wurtzite GaN (space group P63mc), Ni on Ga's site, charge -1, spin 1, about C1 symmetry, nucleus: Ga with 4 N at 1.90 to 1.96 Å, 3.21 Å from the atom with the most spin | DD-PBE0 on HSE06 geometries (remark: the isotropic part lacks core polarization) | isotropic hf interaction constant a of ⁶⁹Ga: -10.3 MHz | ⁶⁹Ga anisotropic hyperfine parameter b (A∥ = a + 2b): 0.64 MHz
a-In-Zn-O (cation ratio In:Zn = 5:1), O atom (bonded to 2 In and 2 Zn; 3.60 Å from the defect) at an O vacancy (charge +2; the missing O was bonded to 4 In; nearest metals In at 2.1 Å, In at 2.2 Å, In at 2.4 Å, In at 2.8 Å and In at 3.6 Å) | r2SCAN meta-GGA (remark: not checked against measurements; a learned potential made the glass; without the cell's charged background, about 0.2 eV higher per unit of positive charge; with the core hole its sign may differ) | initial-state ΔBE(O 1s) vs. the O mean in the defect-free film: 0.31 eV | ΔEB(O 1s, initial state) with respect to the same site in the defect-free cell: -0.07 eV
O-site N dopant in amorphous InGaZnO (In/Ga/Zn = 1/1/4), at an O site originally bonded to Zn at 1.94 Å, Zn at 1.99 Å, Zn at 2.01 Å, Zn at 2.02 Å | HSE06 (relaxed in HSE06) (remark: a learned potential made the glass; not checked against measurements, and a related check on crystals missed; one site in one model; may include the glass's own relaxation; includes a lasting rearrangement of the glass) | transition level ε(+1/0) measured down from the CBM: 0.76 eV | transition level ε(+1/−1) measured from the VBM: 1.68 eV | transition level ε(+1/0) measured from the VBM: 1.67 eV
CO* → C* + O* on CO-precovered Mo(110) (12.5 CO/nm²), 1.12 nm² cell | optB88-vdW//rev-vdW-DF2 (remark: the same calculation in rev-vdW-DF2 missed its lab check on clean surfaces' barriers; the barrier may be too high, as the path starts above the reactants' lowest state) | reaction barrier measured from the adsorbed reactant: 1.74 eV | transition-state energy relative to the separately adsorbed products: 2.26 eV | ETS relative to the gas-phase reactant: 0.81 eV | change in transition-state energy from the clean surface, with both energies relative to the gas: 1.89 eV
O vacancy near the amorphous Al₂O₃/amorphous In₃GaZn₂O₈ interface, 2.4 Å into the amorphous In3GaZn2O8 from interface 2, total charge 0, reaction: the O vacancy + H2 → 2 H on its cations | r2SCAN + harmonic transition-state theory (remark: one path at one site in one model; only H's modes are counted; no tunnelling; not checked against measurements) | hydrogen-to-deuterium isotope effect on the forward reaction rate at 125 °C: 4.8 | hydrogen-to-deuterium isotope effect on the forward reaction rate at 400 °C: 2.9 | ratio of reverse rate constants for H and D, kr(H)/kr(D), at 125 °C: 2.7 | ratio of reverse rate constants for H and D, kr(H)/kr(D), at 400 °C: 1.9
NbP (space group I41md), free-standing 0.99 nm diameter [100] nanowire, 16 atoms per repeat, as Nb8P8, 300 K, current along the wire, by projection on atomic spheres | r2SCAN meta-GGA (remark: magnetic here, unlike the bulk, perhaps spuriously) | ballistic conductance projected onto the under-coordinated atoms, normalised to the total: 80.0 %
InGaZnO₄ in a low-density amorphous state at 4.75 g/cm³, Ga atom (bonded to 4 O; 3.80 Å from the defect) at an O vacancy holding two H (charge 0; as two H on metals; the missing O was bonded to 1 In and 3 Zn; nearest metals Zn at 1.9 Å, In at 2.0 Å, Zn at 2.1 Å, Zn at 2.9 Å and Zn at 3.1 Å) | r2SCAN meta-GGA (remark: not checked against measurements; a learned potential made the glass; with the core hole its sign may differ) | initial-state ΔBE(Ga 1s) vs. the Ga mean in the defect-free film: -0.45 eV | ΔEB(Ga 1s, initial state) with respect to the same site in the defect-free cell: -0.08 eV
CoSi (space group P2₁3), freestanding NW (wire axis ∥ [111], D = 0.75 nm), 32 atoms per repeat, as Co16Si16, 300 K, current along the wire | r2SCAN meta-GGA (remark: not checked against measurements; partly reconstructed from the ideal cut; a lower magnetic state may have been missed; magnetic here, unlike the bulk, perhaps spuriously) | ballistic conductance at E − EF = -0.2 eV: 1.15 G₀ | ballistic conductance at E − EF = -0.1 eV: 0.834 G₀ | ballistic conductance at E − EF = +0.1 eV: 0.671 G₀ | ballistic conductance at E − EF = +0.2 eV: 1.43 G₀